DFT results

formula	system	functional	remark	result
the aqueous cleavage of the Si-O bond of SiF3-OAl(OH)3⁻ (a cluster model of a silicate of Al) by HF with H3O⁺	3 further explicit waters, etchant at 1 mol/L, its parts already together, associative path	ωB97M-V/SMD//B3LYP-D4	this method missed its lab check; includes the metal's uptake of water; the metal may hold too few waters; forms with a further bridge, which can be much lower, were left out	Gibbs energy of the third intermediate relative to the separated reactants (adduct, 25 °C) -50.6 kJ/mol; Gibbs energy of the fourth intermediate relative to the separated reactants (adduct, 25 °C) -70.0 kJ/mol; Gibbs energy of the fifth transition state relative to the separated reactants (Si-O breaks, 25 °C) -28.4 kJ/mol; Gibbs energy of the product complex relative to the separated reactants (25 °C) -31.9 kJ/mol
the aqueous cleavage of the Si-O bond of SiF3-OSn(OH)3 (a cluster model of a silicate of Sn) by HF	3 further explicit waters, etchant at 1 mol/L, associative path	ωB97M-V/SMD//B3LYP-D4	this method missed its lab check; includes the metal's uptake of water; the metal may hold too few waters; forms with a further bridge, which can be much lower, were left out	Gibbs energy of the third intermediate relative to the separated reactants (adduct, 25 °C) -58.2 kJ/mol; Gibbs energy of the fourth transition state relative to the separated reactants (Si-O breaks and H transfer, 25 °C) -30.5 kJ/mol; Gibbs energy of the product complex relative to the separated reactants (25 °C) -51.7 kJ/mol
Si-N bond scission by aqueous H₃PO₄ in SiF₃-NHSiH₃ (a model cluster for Si3N4)	6 further explicit waters, etchant at 1 mol/L, associative path	PBE0-D3(BJ)/SMD//B3LYP-D4	this method missed its lab check	Gibbs energy of the third intermediate relative to the separated reactants (adduct, 25 °C) -21.7 kJ/mol; Gibbs energy of the fourth transition state relative to the separated reactants (H transfer, 25 °C) -12.2 kJ/mol; Gibbs energy of the fourth intermediate relative to the separated reactants (adduct, 25 °C) -23.2 kJ/mol; Gibbs energy of the fifth transition state relative to the separated reactants (Si-N breaks, 25 °C) 17.7 kJ/mol; Gibbs energy of the product complex relative to the separated reactants (25 °C) -40.8 kJ/mol
reaction SiF₃-OTi(OH)₃ + H2O assisted by H₃PO₄ (aqueous Si–O cleavage, Ti silicate cluster model)	3 further explicit waters, etchant at 1 mol/L, associative path	ωB97M-V/SMD//B3LYP-D4	this method missed its lab check; includes the metal's uptake of water; the metal may hold too few waters; forms with a further bridge, which can be much lower, were left out	Gibbs energy of the third intermediate relative to the separated reactants (adduct, 25 °C) 2.7 kJ/mol; Gibbs energy of the fourth transition state relative to the separated reactants (Si-O breaks and H transfer, 25 °C) 33.1 kJ/mol; Gibbs energy of the product complex relative to the separated reactants (25 °C) 18.0 kJ/mol